Within r2SCAN, the (10-11) surface of TcOsB4 [P-6m2] is found to have a surface energy σ of 3.2 J/m².
The (11-21) facet of Hf2ZrTaFe8 [P3m1] was studied in r2SCAN, where its surface energy σ equals 2.7 J/m².
Within r2SCAN, the (20-21) facet of Hf2Mn3Si [P6_3/mmc] is found to have a surface energy σ of 2.2 J/m².
The (010) facet of TiFeAl [Cmcm] was studied in PBEsol, where its surface energy σ equals 2.2 J/m².
Within r2SCAN, the (10-10) facet of TiMoN2 [P6_3/mmc] is found to have a surface energy σ of 1.3 J/m².
Within r2SCAN, the (0001) facet of BaCd2(AsO4)2 [R-3] is found to have a surface energy σ of 0.5 J/m².
The (104) facet of Sm2MoMn2FeGe4 [P-4m2] was studied in r2SCAN, where its surface energy σ equals 1.3 J/m².
Within PBEsol, the (001) surface of InVO4 [I41/a] is found to have a surface energy σ of 0.6 J/m².
The (110) facet of alpha-PbO2-type germanium dioxide was studied in r2SCAN, where its surface energy σ equals 1.4 J/m².
Within r2SCAN, the (210) surface of Be4SiN4 [P-43m] is found to have a surface energy σ of 2.1 J/m².
Within r2SCAN, the (10-1) surface of NaAgSn2F10·2H2O [C2/m] (remark: may be polar) is found to have a surface energy σ of 0.3 J/m².
The (105) surface of ScTi2N2 [Immm] was studied in r2SCAN, where its surface energy σ equals 1.9 J/m².
The (11-20) facet of D019 Fe3Ga was studied in r2SCAN, where its surface energy σ equals 2.0 J/m².
Within r2SCAN, the (112) facet of ZrMnGe [Pnma] is found to have a surface energy σ of 1.8 J/m².
Within r2SCAN, the (105) surface of Sr2FeTi2N5 [Immm] is found to have a surface energy σ of 1.1 J/m².
The (130) facet of DyMo2Fe10 [Immm] was studied in r2SCAN, where its surface energy σ equals 2.4 J/m².